First-principles data

| formula | functional | reaction barrier measured from the adsorbed reactant [eV] | transition-state level on the energy profile, with the gas-phase reactant as zero [eV] |
|---|---|---|---|
| (CH3)2NNH2* → N(CH3)2* + NH2* on Mo(110) | RPBE//rev-vdW-DF2 | 0.32 | -0.29 |